a-Al₂O₃ (7.2 OH/nm²), reaction O-H* + Mo(NtBu)2(NMe2)2 → O-Mo(NtBu)2(NMe2)* + HNMe2 (Mo(NtBu)2(NMe2)2 = bis(tert-butylimido)bis(dimethylamido)molybdenum) at a full inhibitor layer of ethanol (bound by EtOH + OH* → C2H5O* + H2O; 5.4 per nm²), less one molecule per cell,, lateral cell area: 1.11 nm² by ωB97M-V//r2SCAN+rVV10 (remark: not checked against measurements; one patch of a glass that a learned potential made; the slab has a lower form) => reaction energy (from the separated reactants to the adsorbed products) 0.35 eV, reaction energy (from the separated reactants to the separated products) 0.88 eV
Si₂N₂O with an amorphous structure, reaction Si-O + HBr → Si-Br + H-O of one molecule with one Si-O bond, typical-bond average, N = 3 by PBE0-D3(BJ) on r2SCAN+rVV10 geometries (remark: the same calculation in r2SCAN+rVV10 missed its lab check on reaction energies; a learned potential made the glass; many such bonds gave no path; at some sites the attacked bond doesn't fully break) => reaction energy (from the free gas and the empty glass, negative if favourable) 1.69 eV
amorphous In-Ga-Zn oxide (In:Ga:Zn = 4:1:1), O atom (bonded to 4 In; 3.02 Å from the defect) at an O vacancy holding two H (charge +2; as one H on metal and a hydroxyl; the missing O was bonded to 4 In; nearest metals In at 2.1 Å, In at 2.2 Å, In at 2.3 Å, In at 2.7 Å and In at 3.6 Å) by LAK on r2SCAN geometries (remark: such values missed their lab check; a learned potential made the glass; includes a lasting rearrangement of the glass) => quadrupole coupling C_Q of ¹⁷O 1.06 MHz
NH₂/NH-terminated amorphous Si₃N₄ (4.3 NH₂/nm², 4.3 NH/nm²), reaction Mo(CO)6 → Mo(CO)5* + CO at a full inhibitor layer of 2,2,6,6-tetramethyl-3,5-heptanedione (enol) (bound by Hthd + NH2* → C11H19O2* + NH3; 1.7 per nm²), less one molecule per cell,, lateral cell area: 1.16 nm² by HSE06-D3(BJ)//r2SCAN+rVV10 (remark: not checked against measurements; its edge-sharing tetrahedra may be unusually reactive; one patch of a glass that a learned potential made; the reference layer relaxed to a lower form; the slab has a lower form) => transition-state energy (relative to the separated reactants) 0.48 eV, activation barrier (from the adsorbed state) 1.23 eV, shift of the transition-state energy by the inhibitor (inhibited less uninhibited surface, each at its best site) -0.01 eV, reaction energy (from the separated reactants to the adsorbed products) 0.08 eV, reaction energy (from the separated reactants to the separated products) 0.21 eV
clean TiN(100) surface, reaction Hhfac → hfac* + H* (by O-H scission, with the H going to the surface's N; Hhfac = hexafluoroacetylacetone (enol)), in-plane cell area 1.16 nm², pressure of the gas 10 Pa by transition-state theory on rev-vdW-DF2//r2SCAN+rVV10 (remark: this method missed its lab check on sticking probabilities; the product can fall back, so it assumes a further step that takes 1 s) => log10 of the net rate per site in s⁻¹, ignoring competing reactions (150 °C) -6.0, log10 of the net rate per site in s⁻¹, ignoring competing reactions (250 °C) -5.0, log10 of the net rate per site in s⁻¹, ignoring competing reactions (350 °C) -4.3, log10 of the net rate per site in s⁻¹, ignoring competing reactions (450 °C) -3.9
one Ag atom replacing one Si atom 4.4 Å under the Si-terminated (111) face of TiSi₂ in the C54 structure, indices refer to a cell with a < b < c by RPBE on rescaled rev-vdW-DF2 geometries (remark: the same calculation in rev-vdW-DF2 missed its lab check on pure metals; the clean surface is partly reconstructed) => substitution energy (Ag taken from solid Ag, Si returned to solid Si) 1.94 eV
bare Ru(0001), surface Ru atom (bonded to H and 9 Ru; level with the adsorbate-free surface's top heavy atom; one of 2 alike) beside the adsorbed product of the step C5H5* → C5H4* + H* (earlier: Cp is adsorbed alone), coverage 0.99 per nm² by r2SCAN+rVV10 (remark: the product may have lower forms) => bond length Ru-H 1.93 Å, shortest bond length Ru-Ru 2.59 Å, longest bond length Ru-Ru 2.73 Å
clean TiC(100) surface with an adsorbed Ir_5 cluster, no reaction with the surface by RPBE (remark: the same calculation in r2SCAN+rVV10 missed its lab check; a larger cell may hold a lower, longer shape; rests on an intact structure that is metastable against reacting with the surface) => energy of the heaped or upright form less the flat-lying form 0.15 eV
YIrSi [Pnma], r²SCAN geometry, b < a < c setting by HSE06 + Boltzmann transport with a constant relaxation time (remark: the same calculation in r2SCAN missed its lab check on Hall coefficients for a constant mean free path; the mean Hall coefficient's sign depends on the scattering that is assumed) => ordinary weak-field Hall coefficient at 295 K (negative if electron-like) (field along a) 4.49 ×10⁻¹⁰ m³/C, ordinary weak-field Hall coefficient at 295 K (negative if electron-like) (field along b) 4.72 ×10⁻¹⁰ m³/C, ordinary weak-field Hall coefficient at 295 K (negative if electron-like) (field along c) -5.08 ×10⁻¹⁰ m³/C, ordinary weak-field Hall coefficient at 295 K (negative if electron-like) (averaged over directions) 1.38 ×10⁻¹⁰ m³/C
C14 WBe₂, r2SCAN-optimized geometry by HSE06 + Boltzmann transport with a constant mean free path (remark: the same calculation in r2SCAN missed its lab check; the mean Hall coefficient's sign depends on the scattering that is assumed) => apparent carrier density from the size of the mean Hall coefficient at 295 K 1.10 ×10²² cm⁻³, Hall mobility at 295 K per nm of mean free path 2.85 cm²/(V s)
W monomer at a close-packed step on Mo(110) by r2SCAN+rVV10 (remark: this method missed its lab check on barriers; the slab's magnetism may be an artefact) => hopping barrier on the upper terrace 0.739 eV, hopping barrier along the step's foot 0.752 eV, barrier for descending the step by a hop, from its upper edge 1.885 eV, Ehrlich-Schwoebel barrier by a hop (descent saddle less terrace saddle) 1.619 eV, barrier for descending the step by exchange, from its upper edge 0.656 eV, Ehrlich-Schwoebel barrier by exchange (descent saddle less terrace saddle) 0.389 eV
4H-SiC [P63mc], Cr on Si's site, 4H polytype, charge +1, spin 1/2, on the hexagonal site of Si, about C1 symmetry, nucleus: C with 1 Cr at 1.89 Å and 3 Si at 1.90 to 1.92 Å, 1.89 Å from the atom with the most spin, mean of 3 alike by DD-PBE0 on HSE06 geometries => isotropic ¹³C hyperfine coupling a -22.9 MHz, axial ¹³C hyperfine coupling b (A∥ = a + 2b) 2.04 MHz, net spin on the atom (in its Voronoi cell) -0.041 electrons
gas-phase reaction Ni(iPr-dad)2 → Ni(CH3CH(CH3)NCHCHNCHCH3)(iPr-dad) + CH3, iPr-dad: 1,4-diisopropyl-1,4-diazabutadiene by r2SCAN+rVV10//PBE0-D3(BJ) (remark: not checked against measurements; a ground state's spin is unsure) => reaction enthalpy at 298 K 203.7 kJ/mol
Al(CH3CH(CH3)O)I adsorbed on Al-terminated γ-TiAl(110) by rev-vdW-DF2 => net Bader charge on the adsorbate -0.74 e, work function change on adsorption (one adsorbate per 1.37 nm²) -0.16 eV, highest harmonic wavenumber of the adsorbate 3018 cm-1
dissociative electron attachment to gas-phase GaCl₂(NH₂) producing GaCl₂⁻ and NH₂ by ωB97M-V//ωB97X-D3(BJ) (remark: not checked against measurements) => thermochemical threshold energy at 0 K 0.56 eV
HF₂⁻-induced splitting of the Si–N bond of the water-solvated silicon nitride cluster Si(NH₂)₂F-NH₂, microsolvated by 3 extra waters, 1 mol/L etchant, associative route, not the most favorable path found by ωB97M-V/SMD//B3LYP-D4 (remark: this method missed its lab check; ωB97M-V's Si-N barriers are far below those from measured etch rates) => Gibbs energy barrier at 25 °C (largest rise from the reactants or any minimum reached first) 43.1 kJ/mol
SiH2(NHtBu)2 adsorbed on amorphous InGaZnO4 with 6.9 OH per nm², associative (non-dissociative) adsorption at 0.43 nm⁻² by r2SCAN+rVV10 (remark: one small patch, and a learned potential made the glass; the surface is metastable, as it has a lower form; a bond of the surface opens) => shortest bond from adsorbate N to surface Ga 1.99 Å, shortest bond from adsorbate Si to surface O 1.71 Å, largest change in Si-N bond length on adsorption 0.234 Å, largest change in Si-H bond length on adsorption 0.064 Å, largest change in C-N bond length on adsorption 0.049 Å
clean Cu(111), reaction Hf(NMe2)4 → C8H23HfN4* + H* (by C-H scission; Hf(NMe2)4 = tetrakis(dimethylamido)hafnium) at a full inhibitor layer of iodoethane (bound by EtI → C2H5* + I*; 2.7 per nm²), less one molecule per cell,, in-plane cell area 1.48 nm², pressure of the gas 10 Pa by transition-state theory on rev-vdW-DF2//r2SCAN+rVV10 (remark: not checked against measurements; an unconfirmed saddle; assumes that the H is carried off; with estimated vibrations) => log10 of the net rate per site in s⁻¹, ignoring competing reactions (150 °C) -4.0, log10 of the net rate per site in s⁻¹, ignoring competing reactions (250 °C) -4.3, log10 of the net rate per site in s⁻¹, ignoring competing reactions (350 °C) -4.5
ZnO [P63mc], wurtzite structure, in shear on (0001) along [2-1-10], other stresses relaxed by r²SCAN => strain energy (at 21% shear strain) 57.5 meV/atom, strain energy (at 24.5% shear strain) 75.9 meV/atom, strain energy (at 26.7% shear strain) 87.9 meV/atom, strain energy (at 28% shear strain) 95.0 meV/atom, strain energy (at 29.8% shear strain) 104.6 meV/atom, strain energy (at 31.5% shear strain) 113.9 meV/atom
planar-constrained hexagonal h-Al₀.₇₅Sc₀.₂₅N doped with Zr on 18.8% of cation sites and charge-balanced by 6.25% cation vacancies, fully relaxed Al₂₄Sc₁₂Zr₉N₄₈ supercell, one special quasi-random structure by r²SCAN (remark: not checked against measurements) => energy relative to the wurtzite phase 41.8 meV per formula unit
short-circuited Pt(001)/PbTiO₃(001)/Pt(001) capacitor with a tetragonal P4mm film, 17 cation planes thick, ending in TiO2, fcc Pt strained to fit the film, abrupt single-domain model, with Hf in place of all the outermost cations at its top interface, at the bottom electrode by TASK on r2SCAN+rVV10 geometries (remark: the same calculation in r2SCAN+rVV10 missed its lab check; includes any change in the interface's bonding) => change in the electron barrier on polarization switching (pointing away from the electrode minus toward it) 0.67 eV
the aqueous cleavage of the Si-Si bond of SiH-Si at a corner of a ten-atom cage cut from silicon and capped with H, as on a (111) face (a cluster model of silicon) by HF, 3 further explicit waters, etchant at 1 mol/L, associative path by ωB97M-V/SMD//B3LYP-D4 (remark: this method missed its lab check) => gas-phase electronic part of the Gibbs energy barrier at 25 °C 127.8 kJ/mol, continuum solvation part of the Gibbs energy barrier at 25 °C -48.2 kJ/mol, zero-point part of the Gibbs energy barrier at 25 °C -2.7 kJ/mol, thermal enthalpy part of the Gibbs energy barrier at 25 °C 4.2 kJ/mol, entropic (-TΔS) part of the Gibbs energy barrier at 25 °C 43.4 kJ/mol
the reaction CH3NCH2CH* → CH3N* + CH2CH* on Ni/Si-terminated NiSi(111) by r2SCAN+rVV10//rev-vdW-DF2 (remark: the same calculation in rev-vdW-DF2 missed its lab check) => activation barrier from the adsorbed reactant 1.44 eV
gas-phase ion-pair formation e⁻ + GeMeF → GeMe⁺ + F⁻ + e⁻ by B2GP-PLYP-D3(BJ)//ωB97X-D3(BJ) (remark: not checked against measurements) => thermochemical threshold energy at 0 K 9.03 eV
PtAl₂ [Fm3̄m], V_Pt-V_Al divacancy by GGA-PBEsol (remark: the same calculation in r2SCAN missed its lab check on diffusion in compounds) => effective formation energy (stoichiometric crystal at 300 °C) 3.42 eV
outward N diffusion at Rh(100), 1.7 N atoms/nm², from the most stable subsurface site within 2.15 Å of the surface to the most stable surface site by rev-vdW-DF2 => overall barrier (without zero-point energy) 0.10 eV, zero-point correction to the barrier -0.02 eV, rate prefactor (300 °C) 7.7e+12 s⁻¹
second intermediate in the aqueous cleavage of the In-O bond of [In(OH)3-OSi(OH)3]⁻ (a cluster model of a silicate of In) by HF with H3O⁺, 3 further explicit waters, etchant at 1 mol/L, its parts already together, a path on which the metal first binds the new group; at this point: with the bond whole and a new group other than water on the metal by B3LYP-D4/C-PCM => In-O distance (bond to the leaving group) 2.372 Å, In-F distance (new bond) 2.081 Å, angle between the new bond and the bond to the leaving group 178 degrees
gas-phase reaction HfCl3(NEt2) → HfHCl3 + EtN=CHMe by r2SCAN-D4//PBE0-D3(BJ) (remark: not checked against measurements) => reaction enthalpy at 298 K 214.4 kJ/mol
densified glassy SiO₂, one Ar atom, single-cell bottleneck in a ring containing 8 silicon and 8 oxygen atoms, center-to-nearest-atom distance 1.71 Å in the pristine glass, closest approach 2.52 Å between Ar and O by r2SCAN+rVV10 (remark: not checked against measurements; the glass is a bond-switching model) => barrier to permeation (highest point of the easiest path through the glass, relative to the free gas) 2.02 eV, barrier to diffusion (highest point of the easiest path through the glass, relative to the lowest site) 2.17 eV, zero-point correction to the barrier to permeation 0.03 eV
zircon-type HfSiO₄, Hᵢ defect, charge 0, spin 1/2, about C2 symmetry, nucleus: Hf with 8 O at 2.11 to 2.29 Å, 2.87 Å from the atom with the most spin, mean of 2 alike by DD-PBE0 on HSE06 geometries (remark: this charge is never the stable one; the isotropic part lacks core polarization) => isotropic ¹⁷⁷Hf hyperfine coupling a -3.25 MHz, axial ¹⁷⁷Hf hyperfine coupling b (A∥ = a + 2b) -0.07 MHz
one cadmium atom on an unsupported, defect-free monolayer of 1T-SnS₂, at the site where it adsorbs by r2SCAN+rVV10 => Bader charge of Cd 0.56 e, Hirshfeld moment of Cd 0.00 μB, net spin moment 0 μB, shortest Cd-S distance 2.72 Å
free-standing HfO₂ slab (parent phase: polar orthorhombic Pca21, orientation: (100), cation layers: 6), bulk spontaneous polarization along [001], 2×1 surface supercell, clean faces by HSE06 on r2SCAN+rVV10 geometries (remark: not checked against measurements; the k-mesh can miss a band edge) => ionisation energy (mean of both faces) 8.39 eV, electron affinity (mean of both faces) 2.97 eV, calculated band gap (counting any surface states) 5.42 eV